DFT results

## La2PtH3O2 (space group C2/m)
DFT (r2SCAN) results
density ρ: 7.62 g cm⁻³
E_coh: 5.23 eV atom⁻¹

## titanium oxide (TiO2) (space group I4/m)
DFT (PBE) results
density ρ: 3.63 g cm⁻³
formation energy with respect to competing phases: 38 meV atom⁻¹
E_coh: 6.86 eV atom⁻¹
experiment: density 3.46 g/cm³ (hollandite TiO2(H)); TiO2 (phase not stated): cohesive energy 6.45 eV per atom (heats of formation)

## Ni3Sn-type MoRh3
DFT (r2SCAN) results
density ρ: 12.00 g cm⁻³
formation energy with respect to competing phases: -45 meV atom⁻¹
E_coh: 5.75 eV atom⁻¹
density of states at the Fermi energy: 0.84 per eV per atom

## Cs2PdBi2 (space group Cmcm)
DFT (PBE) results
density ρ: 6.07 g cm⁻³
formation energy with respect to competing phases: -51 meV atom⁻¹
E_coh: 2.45 eV atom⁻¹

## barium rhodium phosphide (BaRh3P3) (space group Fmmm)
r2SCAN+rVV10 results
density ρ: 6.12 g cm⁻³
formation energy with respect to competing phases: 36 meV atom⁻¹
E_coh: 5.31 eV atom⁻¹
density of states at the Fermi energy: 0.43 per eV per atom

## potassium yttrium sulfide (KYS2) (space group R-3m)
DFT (r2SCAN) results
density ρ: 3.08 g cm⁻³
formation energy with respect to competing phases: -210 meV atom⁻¹
E_coh: 4.91 eV atom⁻¹

## NiMn2GeO6 (space group R3)
r2SCAN+U results
density ρ: 5.74 g cm⁻³

## Rb2AgFeF6 (space group Fm-3m)
DFT (r2SCAN) results
density ρ: 4.59 g cm⁻³
E_coh: 4.00 eV atom⁻¹

## AgBiS2 (space group P3121)
DFT (PBE) results
density ρ: 6.57 g cm⁻³
formation energy with respect to competing phases: 4 meV atom⁻¹
E_coh: 3.05 eV atom⁻¹
experiment: AgBiS2 (phase not stated): density 7.02 g/cm³ (300 K, X-ray density)

## cobalt rhodium germanide (CoRhGe2) (space group Pmn21)
DFT (r2SCAN) results
density ρ: 9.00 g cm⁻³
E_coh: 4.77 eV atom⁻¹
density of states at the Fermi energy: 0.351 per eV per atom

## Sr2Y2As3Cl (space group R-3m)
r2SCAN+rVV10 results
density ρ: 4.69 g cm⁻³
formation energy with respect to competing phases: 34 meV atom⁻¹
E_coh: 4.77 eV atom⁻¹

## potassium nickel vanadium chloride (K2NiVCl6) (space group R-3)
r2SCAN+U results
density ρ: 2.85 g cm⁻³
formation energy with respect to competing phases: 40 meV atom⁻¹

## barium copper oxide (Ba2Cu2O5) (space group Pmmm)
DFT (r2SCAN) results
density ρ: 6.29 g cm⁻³
E_coh: 4.57 eV atom⁻¹
density of states at the Fermi energy: 0.432 per eV per atom

## Sc3BSb (space group Pm-3m)
DFT (PBE) results
density ρ: 4.46 g cm⁻³
formation energy with respect to competing phases: 59 meV atom⁻¹
E_coh: 4.93 eV atom⁻¹
density of states at the Fermi energy: 0.54 per eV per atom

## SrPdB2O5 (space group C2)
DFT (r2SCAN) results
density ρ: 4.32 g cm⁻³
formation energy with respect to competing phases: 120 meV atom⁻¹
E_coh: 5.89 eV atom⁻¹

## RbOCN (space group Pbcm)
r2SCAN+rVV10 results
density ρ: 3.01 g cm⁻³
formation energy with respect to competing phases: -7 meV atom⁻¹
E_coh: 5.16 eV atom⁻¹

## LiBe(SO4)F (space group Cc)
DFT (r2SCAN) results
density ρ: 2.40 g cm⁻³
E_coh: 4.84 eV atom⁻¹

## lithium ytterbium antimonide (LiYbSb) (space group F-43m)
DFT (r2SCAN) results
density ρ: 6.98 g cm⁻³
formation energy with respect to competing phases: 186 meV atom⁻¹
E_coh: 2.92 eV atom⁻¹
density of states at the Fermi energy: 0.14 per eV per atom

## cobalt fluoride (CoF) (space group P1)
r2SCAN+U results
density ρ: 4.82 g cm⁻³
formation energy with respect to competing phases: 559 meV atom⁻¹

## Ba2BiAs2 (space group Fmmm)
DFT (PBE) results
density ρ: 6.07 g cm⁻³
formation energy with respect to competing phases: 107 meV atom⁻¹
E_coh: 3.24 eV atom⁻¹
density of states at the Fermi energy: 0.33 per eV per atom

## Li4Si3O8 (space group I-4)
DFT (r2SCAN) results
density ρ: 2.63 g cm⁻³
formation energy with respect to competing phases: 64 meV atom⁻¹
E_coh: 5.60 eV atom⁻¹

## thallium manganese fluoride (Tl3Mn4F13) (space group I4/mmm)
DFT (r2SCAN) results
density ρ: 6.45 g cm⁻³
E_coh: 4.09 eV atom⁻¹
density of states at the Fermi energy: 0.075 per eV per atom

## Tl3SbS3 (space group R3m)
DFT (PBE) results
density ρ: 6.48 g cm⁻³
formation energy with respect to competing phases: 0 meV atom⁻¹
E_coh: 2.90 eV atom⁻¹

## manganese fluoride (MnF2) (space group Pnma)
r2SCAN+U results
density ρ: 4.34 g cm⁻³
formation energy with respect to competing phases: 14 meV atom⁻¹
experiment: MnF2 (tetragonal, P42/mnm): density 3980 kg/m³, or 3.98 g/cm³ (298 K)

## Ti2Cu3 intermetallic (space group P4/nmm)
DFT (r2SCAN) results
density ρ: 7.02 g cm⁻³
formation energy with respect to competing phases: 2 meV atom⁻¹
E_coh: 4.35 eV atom⁻¹
density of states at the Fermi energy: 0.31 per eV per atom

## barium lutetium tungsten oxide (Ba2LuWO6) (space group Fm-3m)
DFT (PBE) results
density ρ: 8.22 g cm⁻³
formation energy with respect to competing phases: 18 meV atom⁻¹
E_coh: 6.36 eV atom⁻¹
density of states at the Fermi energy: 0.30 per eV per atom

## Rb2Tl7Cl9 (space group Amm2)
r2SCAN+rVV10 results
density ρ: 4.94 g cm⁻³
formation energy with respect to competing phases: 87 meV atom⁻¹
E_coh: 3.03 eV atom⁻¹

## cesium copper chromium selenide (CsCu2CrSe4) (space group Ama2)
DFT (r2SCAN) results
density ρ: 4.85 g cm⁻³
formation energy with respect to competing phases: 40 meV atom⁻¹
E_coh: 3.42 eV atom⁻¹
density of states at the Fermi energy: 0.38 per eV per atom

## Cs2NaPrI6 (space group Fm-3m)
r2SCAN+rVV10 results
density ρ: 4.24 g cm⁻³
formation energy with respect to competing phases: 32 meV atom⁻¹

## KCrOF2 (space group P4/mmm)
DFT (PBE) results
density ρ: 3.65 g cm⁻³
formation energy with respect to competing phases: 226 meV atom⁻¹
E_coh: 4.40 eV atom⁻¹
density of states at the Fermi energy: 0.28 per eV per atom

## RuSbAs (space group Pmn21)
DFT (r2SCAN) results
density ρ: 8.61 g cm⁻³
formation energy with respect to competing phases: 23 meV atom⁻¹
E_coh: 4.25 eV atom⁻¹
experiment: RuSbAs (loellingite, Pnnm): density 8.45 g/cm³ (298 K)

## lithium silver sulfide (Li5AgS3) (space group Imm2)
r2SCAN+rVV10 results
density ρ: 2.76 g cm⁻³
formation energy with respect to competing phases: 16 meV atom⁻¹
E_coh: 3.54 eV atom⁻¹